Simulation summary

Task: estimate the HSE result for B2Al8P2Sb7As (space group Pm) (remark: doubtful: it includes the strain energy of another functional's geometry).
Answer: energy of mixing ΔE_mix (reference states: BAl4PSb4 and BAl4PAs4, both in space group R3m) -6.426 meV per atom

Q: What does r²SCAN give for B2Al8P2SbAs7 (space group Pm)?
A: The energy of mixing ΔE_mix (reference states: BAl4PSb4 and BAl4PAs4, both in space group R3m) is 30.19 meV per atom.